Simulation summary

barium tin oxide BaSn₂O₅ (space group Pnma, no. 62), (001) surface by r²SCAN => surface formation energy 0.80 J/m²
strontium gadolinium oxide SrGd₂O₄ (space group Pnma, no. 62), interstitial Br atom by r²SCAN (remark: with one O atom pushed out of its site, with the framework broken) => binding energy E_b of one inserted Br atom -3.21 eV